With GGA-PBEsol, we obtain for MgNd2Cu2 (P4/mbm) (remark: doubtful) an electronic density of states near the Fermi level (within about 0.2 eV) of 2.975 states/eV per atom. Calculations on HfNi2Si2 (I4/mmm) (ε_biax = +2.4% in the (001) plane) with WC yield an electronic density of states near the Fermi level (within about 0.2 eV) of 0.487 states/eV per atom. With PET-OMat-S (machine-learned potential), we obtain for ordered Si0.5Ge0.5 (P-6m2) (+0.8% [11-20] uniaxial strain) a volume per atom of 22.1 Å3/atom. Calculations on Al6P5As (Pmm2) with PET-OMat-S (machine-learned potential) yield a bulk modulus K of 80 GPa. Calculations on Al2AsSb (R3m) (-4.5% uniaxial strain along [0001]) with GGA-PBEsol yield a volume per atom of 25.4 Å3/atom. Calculations on BeTaMoNi3 (P-3m1) with GGA-PBE yield a volume per atom of 12.1 Å3/atom. Calculations on MgCdW2O8 (P2) with HSE06@PBE yield a theoretical band-gap energy of 4.93 eV. With MACE-MPA-0 (machine-learned potential), we obtain for Si3Ge2 (R-3m) (remark: doubtful: it includes the strain energy of another functional's geometry) a formation enthalpy of 0.51 eV atom⁻¹.